Simulation summary

DFT-r2SCAN predicts that CoNiCuSn2 (P3m1) has a mean density of states in a window of roughly ±0.2 eV centred on E_F of 0.550 states/eV per atom. DFT-HSE06 gives TiTa2CN2 (P3m1) a mean density of states in a window of roughly ±0.2 eV centred on E_F of 0.292 states/eV per atom, a spin polarisation of the electronic states near the Fermi level of 53.68 % and a largest local magnetic moment (spin contribution) of 0.422 Bohr magnetons.